Calculated properties

| Crystal | Space group | Case | Method | Mean density of states in a window of roughly ±0.4 eV centred on E_F [states/eV per atom] |
|---|---|---|---|---|
| Li₂MgIn | Fm-3m | Ni substituting for Li (Ni_{Li}), 1 in every 16 substituted | r2SCAN-L | 0.314 |